Calculated properties

At the r2SCAN+rVV10 level, rubidium manganese plutonium sulfide (RbMnPuS3) (Cmcm, #63) shows a magnetic moment on the manganese atom of 4.03 μ_B and a magnetic moment on the plutonium atom of -4.60 μ_B.
According to r2SCAN+U, silver copper manganese oxide (AgCu3Mn4O12) (Im-3, #204) has a magnetic moment on the silver atom of -0.22 μ_B, a magnetic moment on the copper atom of -0.67 μ_B, a magnetic moment on the manganese atom of 2.60 μ_B and a magnetic moment on the oxygen atom of -0.13 μ_B.
At the r²SCAN level, Fe3Pd3Pt2 (Cmmm) shows a magnetic moment on the platinum atom of 0.45 μ_B.
According to r²SCAN, Pa2SbN2 (I4/mmm, #139) has a magnetic moment on the protactinium atom of 0.30 μ_B and a magnetic moment on the antimony atom of -0.05 μ_B.